DFT results

zinc-blende AlAs in No. 216, Mn substitutional on Al, charge-state-specific ground-state geometry | DD-r2SCAN (remark: not checked against measurements) | relaxation volume (charge +1, Fermi level at the valence band top) 3.0 Å³ | relaxation volume (charge +1, Fermi level at the conduction band bottom) 0.0 Å³ | slope of the formation energy with tensile biaxial strain in the (001) plane (charge +1, Fermi level at the valence band top) -15 meV/% | slope of the formation energy with tensile strain under uniaxial stress along [110] (charge +1, Fermi level at the valence band top, minimum over orientations) -19 meV/% | slope of the formation energy with tensile strain under uniaxial stress along [110] (charge +1, Fermi level at the valence band top, maximum over orientations) 4 meV/%